An O atom (bonded to 4 In at 2.05 to 2.28 Å) in amorphous In2O3 (defect-free, quenched sample 2) was studied in DFT-r2SCAN (remark: such values missed their lab check; a learned potential made the glass), where its quadrupole coupling C_Q of ¹⁷O equals -2.25 MHz and its field-gradient asymmetry η equals 0.03.

The etch step CHF3(g) → CHF2 (on 1 Si) + F (on 1 Si) (CHF3 breaking its C-F bond) on bare NiSi(010), in the setting Pnma, whose b is the shortest axis (1.13 nm² cell) was studied in r2SCAN+rVV10 (remark: the surface is metastable, as it has a lower form), where its zero-point correction to the adsorption energy before reaction equals 0.01 eV and its zero-point correction to the reaction energy (from the separated reactants to the product) equals -0.02 eV.

a neutral Li atom interacting with a neutral Au atom in vacuum (lowest-energy electronic solution found, vs. two non-interacting atoms) was studied in scalar-relativistic LDA (remark: not checked against measurements), where its interaction energy (0.9 Å apart) equals 48.98 eV, its interaction energy (1 Å apart) equals 30.30 eV, its interaction energy (1.1 Å apart) equals 18.54 eV, its interaction energy (1.2 Å apart) equals 11.00 eV, its interaction energy (1.3 Å apart) equals 6.081 eV and its interaction energy (1.4 Å apart) equals 2.804 eV.

Within PBEsol ΔSCF on r2SCAN+rVV10 geometries, an O atom (bonded to N, and to Al of the surface) of intact adsorbed Co(CO)3(NO) on clean NiAl(110) (coverage 1.08 × 10¹⁴ cm⁻²) (remark: not checked against measurements) is found to have a core-level O 1s binding-energy shift (relative to O bonded to N in gaseous Co(CO)3(NO), after adding the adsorbate-free surface's work function) of -5.04 eV.

The reaction P-O + HF → P-F + H-O of one molecule with one P-O bond in phosphosilicate glass (P/Si molar ratio 0.125, simulated as Si32P4O74) (pre-reaction complex at one 1.58 Å bond chosen for a low-energy transition state, attacked P bonded to 4 O, leaving O bonded to 2 P, P–O–P angle 132°) was studied in r2SCAN+rVV10 (remark: the glass is a bond-switching model; other bonds change too; the molecule is no longer intact at the start), where its distance from the attacked P to the leaving O equals 1.71 Å, its distance from the attacked P to the molecule's F equals 1.65 Å, its distance from the molecule's F to the transferred H equals 3.18 Å and its distance from the leaving O to the transferred H equals 2.16 Å.

A Ga atom (with a share of the trapped electrons; neighbours O at 1.85, 1.85 and 1.87 Å; nearest metal Zn at 2.55 Å; 1.63 Å from the defect) at an O vacancy (charge 0; the missing O was bonded to 1 Ga and 2 Zn; nearest metals Zn at 1.4 Å, Zn at 1.6 Å, Ga at 1.6 Å, Zn at 3.5 Å and Ga at 3.6 Å) in a-InGaZnO4 at a low density of 5.24 g/cm³ was studied in LAK ΔSCF on r2SCAN geometries (remark: not checked against measurements; a learned potential made the glass), where its core-level Ga 2p binding-energy shift (relative to its element's mean in the defect-free film) equals -0.62 eV.

Within r2SCAN-D4//ωB97X-D3(BJ), the gas-phase insertion TiCpCl3 + SiCl2 → Ti(SiCl3)CpCl2 (remark: the same calculation in ωB97M-V missed its lab check on activation energies) is found to have an activation enthalpy at 298 K (from separated reactants, singlet path) of -17.4 kJ/mol.

H-substituted ZnO (P63mc, O-site dopant fraction 2.78%, dopant concentration 1.2×10²¹ cm⁻³) (ordered doping, neutral 3m-symmetry centers, lattice parameters constrained to undoped r2SCAN values, excluding spin-orbit coupling) was studied in DFT-r2SCAN (remark: not checked against measurements; another form is close in energy, and other methods may prefer it), where its band velocity relative to the undoped band's (corrected for the array's band folding, at the Fermi surface) equals 0.87, its spectral weight kept by the unfolded band (at the Fermi surface) equals 86 %, its share of the band on H (at the Fermi surface) equals 0.8 % and its share of the band on the replaced atom before doping (at the Fermi surface) equals 1.6 %.